DFT results

When AsCdInMgSe2(21-30) surface [No. 186] is calculated with r2SCAN, the γ_surf is 0.45 J/m2.

When NaLiCu2O4 [P2/m] is calculated with r2SCAN+U, the mass density is 4.44 g cm⁻³ and the formation energy with respect to competing phases is 26 meV atom⁻¹.

We ran r2SCAN+U+rVV10 on FeKO4Si [No. 33] and found that its E_f is -2.41 eV per atom.

When Cu3Sb4Sc3 [No. 220] (temperature: 300, bands: hse06, carriers: holes, doping: 19) is calculated with r2SCAN's bands fitted to HSE06's (with spin-orbit coupling), the energy gap E_g of the band structure used, at the HSE06+SOC level is 0.46 eV.

When NbO4Ti [No. 7] is calculated with r2SCAN+U, the calculated energy gap is 1.02 eV.

When S24Tm19 [No. 12] is calculated with r2SCAN, the bulk elastic modulus is 74 GPa.

We ran r2SCAN on Ge4La2PdRh3 [No. 115] and found that its mass density is 8.66 g cm⁻³, its formation energy with respect to competing phases is 30 meV atom⁻¹, its cohesive energy per atom is 5.29 eV per atom and its electronic density of states at the Fermi level N(E_F) is 0.80 per eV per atom.

We ran r2SCAN on La2Mg2Y [No. 166] and found that its formation energy with respect to competing phases is 24 meV atom⁻¹ and its electronic density of states at the Fermi level N(E_F) is 0.89 per eV per atom.

We ran r2SCAN on BeAl2TiO6 [Pnma] and found that its E_f is -3.27 eV per atom.

When AlGeIn3LiSb3 [No. 8] is calculated with r2SCAN, the volume per atom is 29.2 Å³ per atom.

We ran r2SCAN on CoZn [No. 20] and found that its G-modulus is 57 GPa and its tensile modulus is 151 GPa.

We ran Meep, on r2SCAN+U with the gap of HSE06 on O2V(M1) and found that its WGP ER (λ = 193 nm) is 26.6 dB and its TM transmittance of the wire-grid polarizer at 193 nm is 28 %.